gaseous Ge(iPr)4 was studied in PBE0-D3(BJ), where its molecular dipole moment equals 0.00 D, its HOMO energy level equals -7.03 eV, its calculated ε_LUMO − ε_HOMO equals 6.80 eV, its E_ZPE equals 985.5 kJ/mol, its entropy at 298 K and standard pressure equals 577 J/(mol K) and its harmonic frequency of the strongest IR band equals 3026 cm-1. Within PBE0-D3(BJ), gaseous InH2(SiMe3) is found to have a molecular dipole moment of 1.62 D, a HOMO energy level of -6.63 eV, a calculated ε_LUMO − ε_HOMO of 4.76 eV, an E_ZPE of 321.1 kJ/mol, an entropy at 298 K and standard pressure of 431 J/(mol K) and a harmonic frequency of the strongest IR band of 1754 cm-1. Within PBE0-D3(BJ), gaseous MnCp(CO)2(py) (py: pyridine) is found to have a molecular dipole moment of 5.73 D, a HOMO energy level of -5.56 eV, a calculated ε_LUMO − ε_HOMO of 3.91 eV, an E_ZPE of 510.8 kJ/mol, an entropy at 298 K and standard pressure of 490 J/(mol K) and a harmonic frequency of the strongest IR band of 1997 cm-1. Within ωB97M-V without VV10//ωB97X-D3(BJ), gaseous SrMe (name: methylstrontium) is found to have an electric dipole moment of 2.88 D. gaseous [GaMe2(NH2)]2 was studied in PBE0-D3(BJ), where its molecular dipole moment equals 0.01 D, its HOMO energy level equals -7.21 eV, its calculated ε_LUMO − ε_HOMO equals 6.71 eV, its E_ZPE equals 521.8 kJ/mol, its entropy at 298 K and standard pressure equals 502 J/(mol K) and its harmonic frequency of the strongest IR band equals 819 cm-1. Within scalar-relativistic r²SCAN, an isolated neutral Ti–Ba atom pair (sign convention: + for a positive Ba end, state: lowest found) is found to have a μ(R = 0.7 Å) of -3.31 D, a μ(R = 0.8 Å) of -0.50 D, a μ(R = 0.9 Å) of 1.78 D, a μ(R = 1 Å) of 2.07 D, a μ(R = 1.1 Å) of 2.36 D and a μ(R = 1.2 Å) of 0.55 D. an isolated pair of neutral Al and Ta atoms (lowest electronic state found, positive if the Ta end is positive) was studied in scalar-relativistic r²SCAN, where its μ(R = 2 Å) equals 1.71 D, its μ(R = 2.2 Å) equals 1.33 D and its μ(R = 2.4 Å) equals 1.44 D. Within PBE0-D3(BJ), gaseous Se(SiH3)Cl is found to have a molecular dipole moment of 1.73 D, a HOMO energy level of -7.01 eV, a calculated ε_LUMO − ε_HOMO of 4.57 eV, an E_ZPE of 69.8 kJ/mol, an entropy at 298 K and standard pressure of 321 J/(mol K) and a harmonic frequency of the strongest IR band of 882 cm-1. gaseous SnBr4 (from the crystal with space group P21/c, 4 formula units per primitive cell) was studied in rev-vdW-DF2, where its electric dipole moment equals 0.00 D, its lowest harmonic vibrational frequency equals 54 cm-1 and its average Sn-Br bond distance equals 2.475 angstrom. gaseous Al(iPr-guan)2H (from the crystal with space group P21/c, 4 formula units per primitive cell) was studied in rev-vdW-DF2, where its electric dipole moment equals 2.99 D and its average Al-N bond distance equals 1.997 angstrom. an isolated pair of neutral Li and W atoms (lowest electronic state found, positive if the W end is positive) was studied in scalar-relativistic r²SCAN, where its μ(R = 0.4 Å) equals 0.81 D, its μ(R = 0.45 Å) equals 0.99 D, its μ(R = 0.5 Å) equals 1.19 D, its μ(R = 0.6 Å) equals 1.60 D, its μ(R = 0.7 Å) equals 1.90 D and its μ(R = 0.8 Å) equals 1.97 D. Within rev-vdW-DF2, gaseous W(iPr-amd)(C5Me5)(CO)2 (from the crystal with space group P212121, 4 formula units per primitive cell) is found to have an electric dipole moment of 6.17 D, an average W-C bond distance of 2.249 angstrom and an average W-N bond distance of 2.179 angstrom. Within rev-vdW-DF2, gaseous Zr(C15H28N3)(hmds)(NMe2)2 (C15H28N3 has SMILES CN(C)C(=NC1CCCCC1)[N-]C1CCCCC1) (from the crystal with space group P-1, 2 formula units per primitive cell) is found to have an electric dipole moment of 4.05 D and an average Zr-N bond distance of 2.179 angstrom. gaseous Ru(OSi(OH)3)(C2H5)(CO)2 was studied in ωB97X-V, where its electric dipole moment equals 2.37 D. gaseous AlPhCl (name: chloro(phenyl)aluminium) was studied in ωB97M-V without VV10//ωB97X-D3(BJ), where its electric dipole moment equals 2.25 D. Within PBE0-D3(BJ), gaseous Ni(Me-amd)2 (Me-amd: N,N'-dimethylacetamidinate) is found to have a μ of 0.01 D, a HOMO energy level of -4.96 eV, a calculated HOMO–LUMO separation of 4.73 eV, a ZPVE of 689.1 kJ/mol and an entropy S°(T) at T = 298 K of 563 J/(mol K).